Simulation summary

According to r²SCAN+rVV10, the short-circuited Ag/BaTiO₃/Ag heterostructure (tetragonal P4mm film, all layers (001)-oriented) (16 cation planes thick, ending in TiO2 below and BaO above, fcc Ag strained to fit the film, abrupt single-domain model, polarized toward the top interface, planes counted from the interface that the polarization points away from) (remark: not checked against measurements) has a layer-averaged cation Bader charge (cation layer 1) of 2.21 e, a layer-averaged cation Bader charge (cation layer 2) of 1.57 e, a layer-averaged cation Bader charge (cation layer 3) of 2.28 e, a layer-averaged cation Bader charge (cation layer 4) of 1.56 e, a layer-averaged cation Bader charge (cation layer 5) of 2.28 e and a layer-averaged cation Bader charge (cation layer 6) of 1.56 e. At the r²SCAN+rVV10 level, a shorted MIM capacitor with a wurtzite Al₀.₆₇Sc₀.₃₃N(0001) dielectric and Al(111) electrodes (8 cation planes thick, ordered alloy with zigzag chains of the rarer cation, fcc Al strained to fit the film, abrupt single-domain model, with 1/3 N removed and 1/3 O added for each outermost cation at its top interface, polarized away from the top interface, planes counted from the interface that the polarization points away from) (remark: not checked against measurements) shows a layer-averaged cation Bader charge (cation layer 1) of 2.24 e, a layer-averaged cation Bader charge (cation layer 2) of 2.24 e, a layer-averaged cation Bader charge (cation layer 3) of 2.23 e, a layer-averaged cation Bader charge (cation layer 4) of 2.23 e, a layer-averaged cation Bader charge (cation layer 5) of 2.23 e and a layer-averaged cation Bader charge (cation layer 6) of 2.23 e. According to r²SCAN+rVV10, a shorted MIM capacitor with a wurtzite Al₀.₆₇Sc₀.₃₃N(0001) dielectric and Pt(111) electrodes (8 cation planes thick, ordered alloy with zigzag chains of the rarer cation, fcc Pt strained to fit the film, abrupt single-domain model, with Si in place of all the outermost cations at its top interface, polarized toward the top interface, planes counted from the interface that the polarization points away from) (remark: not checked against measurements; an electrode reconstructed) has a layer-averaged cation Bader charge (cation layer 1) of 2.23 e, a layer-averaged cation Bader charge (cation layer 2) of 2.23 e, a layer-averaged cation Bader charge (cation layer 3) of 2.23 e, a layer-averaged cation Bader charge (cation layer 4) of 2.23 e, a layer-averaged cation Bader charge (cation layer 5) of 2.22 e and a layer-averaged cation Bader charge (cation layer 6) of 2.23 e. According to r²SCAN+rVV10, a w-AlN(0001) capacitor with SrO-terminated SrRuO₃(001) electrodes under short-circuit boundary conditions (8 cation planes thick, cubic perovskite SrRuO3 strained to fit the film, abrupt single-domain model, planes counted from the interface that the polarization points away from) (remark: not checked against measurements; an electrode reconstructed) has a layer-averaged cation Bader charge (cation layer 1) of 2.38 e, a layer-averaged cation Bader charge (cation layer 2) of 2.40 e, a layer-averaged cation Bader charge (cation layer 3) of 2.40 e, a layer-averaged cation Bader charge (cation layer 4) of 2.40 e, a layer-averaged cation Bader charge (cation layer 5) of 2.40 e and a layer-averaged cation Bader charge (cation layer 6) of 2.40 e.